{"compound": "Si(111) covered by 1 ML H (one per top Si atom)", "system": "etch step (*Si)SiH2Cl → *SiH + SiHCl(g) (SiHCl leaving), 1.15 nm² cell", "method": "r2SCAN+rVV10", "ZPE(separated products) − ZPE(reactants) [eV]": -0.11}